Simulation summary

With r²SCAN+rVV10, we obtain for the (0001) surface of SnAs$_{2}$S$_{2}$ (R$\bar{3}$m, no. 166) a surface energy γ of 0.14 J m-2. With r²SCAN with independent particles and HSE06's gap, we obtain for Ge2O3Se (C2) an Abbe number (ν$_{d}$) of 25.0, a difference in optical absorption threshold between polarizations of 0.94 eV, an ε$_{∞}$ (IPA) of 3.66, a maximum theoretical power conversion efficiency (PCE) of a solar absorber layer 500 nm thick of 0.3 % and an α(589 nm) of 0.00 per μm. Calculations on Al$_{11}$O$_{15}$N (P1, no. 1) with r²SCANh yield a ΔH$_{f}$ of -3.16 eV atom⁻¹. Calculations on Pb$_{4}$Bi$_{3}$Fe$_{2}$Cr$_{3}$O$_{16}$ (C2, no. 5) with r²SCAN+U yield a highest magnetic moment on any atom of 3.71 μ_B, a saturation magnetisation μ_0M_s of 0.00 T and a min(E$_{non}$-FM) − E$_{FM}$ of -36 meV per magnetic atom.